Calculated properties

When SnC2O6 (space group C2) is calculated with LDA (remark: doubtful: it includes the strain energy of another functional's geometry), the formation energy is -1.42 eV atom⁻¹.

We ran LDA on Ta4Co7Cu (space group C2/m) (remark: doubtful: it includes the strain energy of another functional's geometry) and found that its formation energy is -0.24 eV atom⁻¹.

We ran revPBE on orthorhombic Si2CO6 (space group C222, no. 21) (remark: doubtful: it includes the strain energy of another functional's geometry) and found that its formation energy is -1.80 eV atom⁻¹.

We ran LDA on ScSn3As4 (space group Pm-3m) and found that its formation energy is -0.37 eV atom⁻¹.

When tetragonal Pt6BiSb (space group I4mm, no. 107) is calculated with r²SCAN (remark: doubtful: it includes the strain energy of another functional's geometry), the formation energy is -0.11 eV atom⁻¹.

Experimentally, ZnTiO3 (R-3) has a formation enthalpy of -309.1 kcal/mol (298 K). We ran GGA-PBEsol on monoclinic ZnTiO3 (space group C2/m, no. 12) and found that its formation energy is -2.39 eV atom⁻¹.

We ran LAK on monoclinic ordered Sn0.5Ge0.5 (space group P2/c, no. 13) (remark: doubtful: it includes the strain energy of another functional's geometry) and found that its formation energy is 0.49 eV atom⁻¹.

When AuAsSn2O6 (space group Pmm2) is calculated with GGA-PBEsol, the formation energy is -1.03 eV atom⁻¹.

When trigonal TiSnS4 (space group P3m1, no. 156) is calculated with PBE+D3(BJ), the formation energy is -0.93 eV atom⁻¹.

We ran optB86b-vdW on monoclinic Ta2Nb2AsP3 (space group C2, no. 5) and found that its formation energy is -0.90 eV atom⁻¹.

We ran GGA-PBEsol on monoclinic MgCd2HgTe4 (space group Cm, no. 8) and found that its formation energy is -0.42 eV atom⁻¹.

When CaNi2F8 (space group I422) is calculated with PBE+U, the formation energy is -2.45 eV atom⁻¹.

We ran MACE-MPA-0 (machine-learned potential) on tetragonal HoAgSe2 (space group I4_1/amd, no. 141) and found that its formation energy is -1.19 eV atom⁻¹.

When In5PAs2Sb2 (space group Cm) is calculated with PBE+D3(BJ) (remark: doubtful: it includes the strain energy of another functional's geometry), the formation energy is -0.11 eV atom⁻¹.

When monoclinic CaZn2O3 (space group C2, no. 5) is calculated with SevenNet-l3i5 (machine-learned potential), the formation energy is -1.87 eV atom⁻¹.

We ran PET-MAD-S 1.6 (machine-learned potential) on a sheet of BeSiCSe and found that its formation energy is 0.25 eV atom⁻¹.

When hexagonal Sr2Ca2Co3F14 (space group P-62m, no. 189) is calculated with PBE+U, the formation energy is -3.38 eV atom⁻¹.

When tetragonal NbVN2 (space group P4/mmm, no. 123) is calculated with GGA-PBEsol, the formation energy is -1.16 eV atom⁻¹.

When monoclinic Cd6SSe5 (space group P2/m, no. 10) is calculated with GGA-PBE, the formation energy is -0.47 eV atom⁻¹.

We ran r²SCAN on trigonal In2GaSb3 (space group P3m1, no. 156) (remark: doubtful: it includes the strain energy of another functional's geometry) and found that its formation energy is -0.22 eV atom⁻¹.

When monoclinic ordered Ga0.5Al1.5O3 (space group Cm, no. 8) is calculated with r²SCAN, the formation energy is -3.04 eV atom⁻¹.

When orthorhombic MnFeNi6 (space group Pmm2, no. 25) is calculated with GGA-PBEsol, the formation energy is -0.05 eV atom⁻¹.

We ran r²SCAN on NbTi3Ge4Si4 (space group C2) and found that its formation energy is -0.44 eV atom⁻¹.

Measurements on GeO2 (phase not stated) find a formation enthalpy of -536.8 kJ/mol (298 K). When β-quartz GeO2 (space group P6_222, no. 180) is calculated with GGA-PBEsol, the formation energy is -1.61 eV atom⁻¹.